Computed values

the gas-phase reaction RhH(PF3)4 → RhH(PF3)3 + PF3 | PBE0-D3(BJ) | interatomic distance from rhodium to the phosphorus atom of the leaving ligand in the reactant: 2.226 Å | total bond order to the leaving ligand (Wiberg-Mayer analysis): 0.60 | relaxed bond force constant k_relaxed for the bond that dissociates: 206 N/m | Σq_Bader over the atoms of the leaving ligand, reactant state: 0.10 e | De (frozen fragment geometries): 212 kJ/mol